Task: estimate the ωB97M-V/SMD//B3LYP-D4 with 12 explicit outer waters plus a DLPNO-CCSD(T) correction found without them result for H⁺ dissociation from aqueous [TaO(H3SiO4)(OH)3(H2O)]⁻ to form [TaO(H2SiO4)(OH)3(H2O)]²⁻ (ligand, in any protonation state: silicate) (remark: the same calculation in ωB97M-V/SMD missed its lab check; the method's mean absolute error on like measurements is 1.9 log units).
Answer: pK_a at 25 °C 10.7

Task: estimate the DFT-r2SCAN result for an additional palladium atom in the amorphous Si3N4 matrix (charge -1, mean over cells' lowest sites) (remark: this method missed its lab check; a learned potential made the glass; the guest binds to a flaw of the glass in some cells; charge or spin leaves the guest in some cells).
Answer: dNN of Pd 2.15 Å